Computed values

| crystal | system | method | remark | result |
|---|---|---|---|---|
| wurtzite Zn0.67Mg0.33O with gallium substituted on 12.5% of cation sites and a compensating cation-vacancy concentration of 6.25% of cation sites | stress-free, one quasi-random Zn23Mg16Ga6O48 cell | HSE06 on r²SCAN+rVV10 geometries | this method missed its lab check | calculated energy gap (counting any defect levels) 3.05 eV |
| amorphous InGaZnO4 | O atom (bonded to 3 In and 1 Ga; 3.85 Å from the defect) at an O vacancy (charge +2; the missing O was bonded to 1 In and 3 Zn; nearest metals Zn at 2.0 Å, Zn at 2.1 Å, In at 2.3 Å, Zn at 2.6 Å and In at 3.2 Å) | LAK on r²SCAN geometries | such values missed their lab check; a learned potential made the glass | C_Q(¹⁷O) 2.25 MHz |